{"compound": "ruthenium adatom on Ru(0001) with preadsorbed oxygen at an areal density of 9.8 O atoms/nm²", "system": "1.02 nm² cell", "method": "r2SCAN+rVV10//rev-vdW-DF2", "remark": "the same calculation in rev-vdW-DF2 missed its lab check on clean surfaces; the layer rearranges into a higher form than its reference, and a lower one may exist", "E_form relative to bulk Ru [eV]": 2.10, "change in adsorbate binding energy from the clean surface (positive = weakened, negative = strengthened) [eV]": 0.73}
{"compound": "SiH2F on Mo(111)", "method": "r2SCAN+rVV10//rev-vdW-DF2", "remark": "the same calculation in rev-vdW-DF2 missed its lab check", "E_f [HF(g)/SiH4(g)/H2(g) reference] [eV]": -4.02}
{"compound": "substitutional N at the O site in amorphous InGaZnO4 quenched at 3 K/ps", "system": "at an O site originally bonded to In at 2.06 Å, In at 2.09 Å, In at 2.10 Å, Fermi level at the conduction band minimum, against ½N2 and ½O2", "method": "DD-PBE0", "remark": "a learned potential made the glass; not checked against measurements, and a related check on crystals missed; one site in one model", "E_form, charge state +1 [eV]": 6.29, "E_form, charge state -1 [eV]": 3.89}
{"compound": "CH2C(O)CHC(C)O on Rh(211)", "method": "optB88-vdW//rev-vdW-DF2", "remark": "the same calculation in rev-vdW-DF2 missed its lab check", "E_f [CH4(g)/H2O(g)/H2(g) reference] [eV]": 5.04}